First-principles data

When electrons in Sn2S3 [P21/m] is calculated with r²SCAN with spin–orbit coupling (remark: The undoped crystal's own electrons and holes change the coefficient by 10 μV/K or more up to 10¹⁸ per cm³ at 600 K and up to 10¹⁹ at 900 K, and the second set's often at heavier doping and lower temperature too. Those values hang on the gap, and on giving electrons and holes the same relaxation time. r2SCAN usually makes a gap too narrow. HSE06 gives these bands a gap of 0.95 eV), the Seebeck coefficient at 600 K (doping 1e+18 per cm³) is -509 μV/K, the Seebeck coefficient at 600 K (doping 1e+19 per cm³) is -411 μV/K, the Seebeck coefficient at 600 K (doping 1e+20 per cm³) is -227 μV/K and the Seebeck coefficient at 600 K (doping 1e+21 per cm³) is -94 μV/K.
When mobile holes (h⁺) in silver tantalate [R-3c, no. 167] is calculated with HSE06 with spin–orbit coupling, the Seebeck coefficient at 600 K (doping 1e+18 per cm³) is 854 μV/K, the Seebeck coefficient at 600 K (doping 1e+19 per cm³) is 656 μV/K, the Seebeck coefficient at 600 K (doping 1e+20 per cm³) is 458 μV/K and the Seebeck coefficient at 600 K (doping 1e+21 per cm³) is 262 μV/K.
We ran HSE06 with spin–orbit coupling on mobile holes (h⁺) in As1 Cd2 Ge2 P3 [C2, no. 5] and found that its Seebeck coefficient at 600 K (doping 1e+18 per cm³) is 535 μV/K, its Seebeck coefficient at 600 K (doping 1e+19 per cm³) is 345 μV/K, its Seebeck coefficient at 600 K (doping 1e+20 per cm³) is 191 μV/K and its Seebeck coefficient at 600 K (doping 1e+21 per cm³) is 87 μV/K.
We ran r²SCAN with spin–orbit coupling on mobile holes (h⁺) in lithium tetrachloroaluminate [P21/c, no. 14] (remark: The holes are so heavy that they may hop rather than move in bands, which the calculation assumes) and found that its Seebeck coefficient at 600 K (doping 1e+18 per cm³) is 834 μV/K, its Seebeck coefficient at 600 K (doping 1e+19 per cm³) is 635 μV/K, its Seebeck coefficient at 600 K (doping 1e+20 per cm³) is 437 μV/K and its Seebeck coefficient at 600 K (doping 1e+21 per cm³) is 238 μV/K.
When mobile holes (h⁺) in B4 Mo1 Y1 [Pbam, no. 55] is calculated with r²SCAN with spin–orbit coupling (remark: The undoped crystal's own electrons and holes change the coefficient by 10 μV/K or more up to 10¹⁸ per cm³ at 300 K, up to 10¹⁹ at 600 K and up to 10²⁰ at 900 K, and the second set's often at heavier doping and lower temperature too. Those values, of which some even have their sign reversed, hang on the gap, and on giving electrons and holes the same relaxation time. r2SCAN usually makes a gap too narrow. HSE06 gives these bands a gap of 0.54 eV), the Seebeck coefficient at 600 K (doping 1e+18 per cm³) is 31 μV/K, the Seebeck coefficient at 600 K (doping 1e+19 per cm³) is 192 μV/K, the Seebeck coefficient at 600 K (doping 1e+20 per cm³) is 234 μV/K and the Seebeck coefficient at 600 K (doping 1e+21 per cm³) is 77 μV/K.
We ran r²SCAN with spin–orbit coupling on mobile holes (h⁺) in La2 O5 Sn1 [Pnma, no. 62] (remark: The holes are so heavy that they may hop rather than move in bands, which the calculation assumes) and found that its Seebeck coefficient at 600 K (doping 1e+18 per cm³) is 810 μV/K, its Seebeck coefficient at 600 K (doping 1e+19 per cm³) is 612 μV/K, its Seebeck coefficient at 600 K (doping 1e+20 per cm³) is 414 μV/K and its Seebeck coefficient at 600 K (doping 1e+21 per cm³) is 216 μV/K.
We ran HSE06 with spin–orbit coupling on mobile holes (h⁺) in Ga6 O14 Sr5 [P21/c, no. 14] (remark: The holes are so heavy that they may hop rather than move in bands, which the calculation assumes) and found that its Seebeck coefficient at 600 K (doping 1e+18 per cm³) is 769 μV/K, its Seebeck coefficient at 600 K (doping 1e+19 per cm³) is 571 μV/K, its Seebeck coefficient at 600 K (doping 1e+20 per cm³) is 372 μV/K and its Seebeck coefficient at 600 K (doping 1e+21 per cm³) is 170 μV/K.
We ran HSE06 with spin–orbit coupling on conduction electrons in Mg1 O3 Zn2 [Imm2, no. 44] and found that its Seebeck coefficient at 600 K (doping 1e+18 per cm³) is -428 μV/K, its Seebeck coefficient at 600 K (doping 1e+19 per cm³) is -235 μV/K and its Seebeck coefficient at 600 K (doping 1e+20 per cm³) is -82 μV/K.